LaZn2Al2 (No. 123) by PBEsol => energy of formation -0.42 eV/atom
Sc2InBN4 (No. 6) by PBE0 => lowest optical phonon at the zone centre (negative if imaginary) -563.7 cm⁻¹
RbCsO6 (Cmmm) by MACE-MPA-0 (machine-learned potential) (remark: doubtful: it relaxed to a cell whose proportions differ from the given one's by over 8%; without LO-TO splitting) => top optical phonon 1245 cm-1
LaCuO2 (No. 194) by WC => mean electron mass 0.80 m_e
Rb2P5N (No. 69) by r2SCAN+D3(BJ) (remark: doubtful) => mean electronic relative permittivity 5.234, long-wavelength refractive index (mean over directions) 2.288
CsCdAs (P4/nmm) by SevenNet-0 (machine-learned potential) => lowest optical phonon at the zone centre (negative if imaginary) 32.27 cm⁻¹
LiAgTa2O6 (R3) by OFR2 => mean electron mass 1.01 m_e
VFe4AlSn2 (No. 166) by PBEsol (remark: without LO-TO splitting) => top optical phonon 301 cm-1
YNiSb (F-43m), -3.6% biaxial strain in the (001) plane by PBEsol => calculated smallest direct gap 1.175 eV
Be2C3 (No. 58) by MACE-MPA-0+D3(BJ) (machine-learned potential) (remark: doubtful: it relaxed to a cell whose proportions differ from the given one's by over 8%) => lowest optical phonon at the zone centre (negative if imaginary) 202.4 cm⁻¹
LaAg3Zn (No. 8) by BEEF-vdW => density of states within about 0.2 eV of the Fermi level 0.539 states/eV per atom
KIrTe2 (No. 164) by PBEsol (remark: doubtful) => mean electronic relative permittivity 12.75, mean lattice thermal conductivity at 300 K 6.228 W/(m K), lattice thermal conductivity across the c axis at 300 K 8.571 W/(m K), lattice thermal conductivity along the c axis at 300 K 1.543 W/(m K), mean lattice thermal conductivity at 300 K with a single isotope of each element 6.355 W/(m K), long-wavelength refractive index (mean over directions) 3.570
CdZn3S4 (No. 38), +1.6% biaxial strain parallel to (001) by r2SCAN => longest distance from Cd to its first shell of neighbours 2.506 Å, strain normal to the (001) plane -2.065 %
Mg6ZrTe8 (No. 225) by PBEsol => calculated band gap 0.23 eV
In3Al2PAs4 (No. 160) by LDA => energy of formation -0.29 eV/atom
BaPbW2O8 (No. 119) by PBEsol => shear modulus (Hill average) 13.37 GPa, Young's modulus (Hill average) 37.44 GPa, elastic constant C11 103.1 GPa, elastic constant C12 28.27 GPa, elastic constant C13 42.37 GPa